Cu₄Ge₂SeS₅ [P1] by SevenNet-0+D3(BJ) (machine-learned potential) => polycrystalline shear modulus in the Voigt-Reuss-Hill approximation 17.64 GPa, E_Hill 49.19 GPa, frequency of the highest optical mode at Γ in the computed cell 364.6 cm⁻¹, enthalpy of mixing ΔH_mix from the Cc end members Cu₂GeSe₃ and Cu₂GeS₃ 7.517 meV atom⁻¹, Poisson's ratio (Voigt–Reuss–Hill average) 0.394, longitudinal sound velocity vl (polycrystalline) 4.593 km s⁻¹
Ti₄MoWCr₆ [I4/mmm] by MACE-MPA-0 (machine-learned potential) => polycrystalline shear modulus in the Voigt-Reuss-Hill approximation 53.52 GPa, E_Hill 146.6 GPa, frequency of the highest optical mode at Γ in the computed cell 283.9 cm⁻¹, enthalpy of mixing ΔH_mix from the P4/mmm end members Ti₂WCr₃ and Ti₂MoCr₃ 1.963 meV atom⁻¹, Poisson's ratio (Voigt–Reuss–Hill average) 0.369, longitudinal sound velocity vl (polycrystalline) 5.792 km s⁻¹